DFT results

Ba2GdNbO6 (I4/m), on the r2SCAN+rVV10 structure
functional: HSE06
remark: on the structure from r²SCAN+rVV10
high-frequency relative permittivity: 4.28

AgI (F-43m)
functional: revPBE+D3
high-frequency relative permittivity: 5.17
measured: electronic permittivity 4.9 (zincblende)